DFT (r2SCAN) predicts that Ga substituting for Si (next to 3 Nb, 5 Si and 2 W) in NbW2MoSi8 (Cmmm) (3.12% Ga) (remark: doubtful: the average over energy may be far from the value at the Fermi level itself, and can even change the other way) has a N(E) within ~0.4 eV of E$_{F}$ of 0.236 states/eV per atom.
revPBE predicts that a Bi substitutional on Sb (BiSb) in GaAlSb$_{2}$ (P$\bar{4}$m2) (1-in-16 replacement) (remark: doubtful: it includes the strain energy of another functional's geometry) has a ΔE$_{sub}$ of 0.49 eV.
PET-OMat-S (machine-learned potential) predicts that Sn$_{4}$Si$_{3}$Ge (Cm) has a bulk elastic modulus of 50 GPa.
DFT-LDA gives the (001) surface plane of europium telluride (Fm$\bar{3}$m) (6.4 Å thin film) a max. atomic spin moment m$_{s}$ of 6.819 μB.
DFT (PBE) gives the (11$\bar{2}$0) surface plane of NaAgClBr (R3m) (8.3 Å thin film) a calculated band gap of 2.43 eV.
DFT (PBEsol) predicts that TaNbC$_{2}$ (C2/m) has a min. internuclear distance of 2.202 angstrom.
DFT (r2SCAN) gives an Ag substitutional on Au (AgAu) in TiAu$_{4}$ (C2/m) (1-in-24 replacement) (remark: doubtful: it includes the strain energy of another functional's geometry) a ΔE$_{sub}$ of 0.21 eV.
HSE06@PBE predicts that a sheet of InSe (R3m) (1 layer) has a calculated lowest direct band-gap energy E$_{dir}$ of 2.436 eV. In experiments on bulk InSe (rhombohedral, R3m), the smallest direct gap is 1.35 eV.
r2SCAN+rVV10 gives a neutral vacant O site (VO) (next to 2 Zr) in HZO (P$\bar{4}$m2) (24-atom supercell, elemental reference states) (remark: doubtful: it includes the strain energy of another functional's geometry) a formation energy of 6.60 eV.
DFT (PBE) gives a neutral Ga antisite on the Al site (GaAl) (site 3 of 4) in GaAl$_{2}$N$_{3}$ (P3m1) (48 atoms per supercell) an average nearest-neighbor outward relaxation at the defect site of 0.051 angstrom and a largest displacement of a host atom of 0.063 angstrom.
PBE+D3(BJ) gives CdZn3SeSTe2 (Cm) a hole effective mass (harmonic mean over directions) of 0.202 m0 and an alloy formation enthalpy from the Cmm2 parent compounds CdZn$_{3}$Se$_{2}$Te$_{2}$ and CdZn$_{3}$S$_{2}$Te$_{2}$ of 0.313 meV atom⁻¹.
DFT (PBEsol) gives the (0001) surface of ilmenite-type LiNbO3 (R-3) (9.5 Å film) an ionization energy of 6.78 eV.
DFT (PBE) predicts that the (11$\bar{2}$0) surface plane of Fe$_{2}$SeTe (P$\bar{6}$m2) (8.0 Å thin film) has a N(E) within ~0.2 eV of E$_{F}$ of 1.404 states/eV per atom, a spin polarisation in the vicinity of the Fermi level of -33.65 % and a max. atomic spin moment m$_{s}$ of 2.875 μB.
DFT-LDA predicts that a neutral tellurium vacancy defect (Vac_Te) (site 2 of 4) in Mo3ReS4Te4 (Pm) (24 atoms per supercell) has a N(E) within ~0.4 eV of E$_{F}$ of 0.233 states/eV per atom.
DFT (PBEsol) predicts that the (100) surface plane of SrCaTi$_{2}$O$_{6}$ (I$\bar{4}$2m) (10.8 Å thin film) has an E$_{surf}$ of 1.01 J m⁻².
DFT (r2SCAN) gives a Ta substitutional on W (TaW) (site 1 of 2) in W$_{3}$MoSi$_{8}$ (Cmmm) (1-in-9 replacement) a N(E) within ~0.4 eV of E$_{F}$ of 0.168 states/eV per atom.